First-principles data

* NbTaK2O6 [P4/mmm, #123], P = 4 GPa: vdW-DF-cx calculated minimum direct energy gap 1.903 eV